BeHgS2 (Pmn21, no. 31), (100) face, 3.7 Å film by HSE06+BSE → ground-state direct-exciton binding energy 1.260 eV, lowest dipole-allowed exciton energy 2.282 eV
GaB2P2Sb (P3m1, no. 156), neutral B_i defect, 24-atom cell by GGA-PBEsol (remark: doubtful) → total spin moment ms of the cell 0.192 Bohr magnetons, maximum spin magnetic moment on a single atom 0.016 Bohr magnetons
BaCdBiF (P4/nmm, no. 129), (100) face, 9.3 Å film by GGA-PBEsol → IP 2.95 eV
MnCo2Al (P4/mmm), neutral Co-on-Al antisite, 32-atom cell, from the pure elements by r2SCAN+rVV10 (remark: doubtful: it includes the strain energy of another functional's geometry) → E_f 0.87 eV
Cs2SrSe2O8 (R-3m) by r²SCAN → V/N 17.9 Å3/atom
InGaSSe (Pmn21), (100) surface, 7.8 Å film by DFT-LDA (remark: doubtful: it includes the strain energy of another functional's geometry) → E_surf 0.59 J/m²
X1-La2SiO5, Nb_Si defect, 1 in 4 by GGA-PBEsol → substitution energy 2.67 eV
Mn3Sn2 (R-3m, no. 166) by GGA-PBEsol (remark: not the ground state) → bulk modulus B 119 GPa